{"compound": "FeMgO2", "space_group": "No. 166", "system": "temperature: 300, grain: 20", "method": "Boltzmann equation in PET-OMat, on a structure that the potential relaxed and DFT didn't", "average lattice thermal conductivity at 300 K from the Boltzmann transport equation with a machine-learned potential [W m-1 K-1]": 7.43, "phonon thermal conductivity in the direction of highest conductivity at 300 K from Boltzmann transport calculations with an ML potential [W m-1 K-1]": 8.27, "κ_L along the lowest-κ direction at 300 K (MLIP, BTE) [W m-1 K-1]": 5.74, "MLIP-based Boltzmann-transport lattice thermal conductivity anisotropy (highest/lowest direction) at 300 K": 1.44, "average lattice thermal conductivity without isotope scattering at 300 K from the Boltzmann transport equation with a machine-learned interatomic potential [W m-1 K-1]": 7.50, "mean relative phonon linewidth at 300 K (BTE, machine-learning potential) [%]": 4.16}
{"compound": "LuSe2S", "space_group": "Cmcm", "method": "r²SCAN+rVV10", "plasma frequency along the b axis [eV]": 0.34, "ω_p,c [eV]": 8.93, "free-carrier plasma frequency along the direction where it is highest [eV]": 8.93}